Calculated properties

## In3Te2 in R-3m, (11-20) surface, 8.6 Å film
r²SCAN results
remark: doubtful: it includes the strain energy of another functional's geometry
E_surf: 0.3 J m⁻²

## ZrSn2S4Se2 in C2/m, no. 12, ultrathin sheet, 1L
r2SCAN+rVV10 results
electron affinity χ: 5.6 eV

## Hf2Nb2TiC5 in R3m, neutral Hf vacancy (site 2 of 2), 40-atom cell, from the pure elements
r²SCAN results
formation energy: 6.7 eV

## Y4AgIn in P4/mmm
LDA results
density of states N(E) averaged over approximately EF ± 0.2 eV: 1.349 states/eV per atom

## Cs2MgBr2Cl2 in I4/mmm, no. 139
GGA-PBEsol results
volume: 33 Å³ per atom

## Co3IrAl2Ga2 in Pmmm, no. 47
r²SCAN results
calculated band-gap energy: 0.0 eV

## ZrPt6Zn5 in C2/m, no. 12
r²SCAN results
cell parameter a: 4.076 Å
lattice parameter b: 12.12 Å
lattice constant c: 7.226 Å

## Hf2SnSb3 in P-4m2, neutral C interstitial, 24-atom cell
OFR2 results
density of states N(E) averaged over approximately EF ± 0.4 eV: 0.310 states/eV per atom